We ran PBE on YScAl4N6 (Cm) and found that its ⟨ε∞⟩ is 7.277 and its direction-averaged n(0) is 2.698. We ran PBEsol on the (010) Sb4S3Te3 surface (No. 12) (8.2 Å film) (remark: doubtful: it includes the strain energy of another functional's geometry) and found that its surface formation energy is 0.46 J m-2.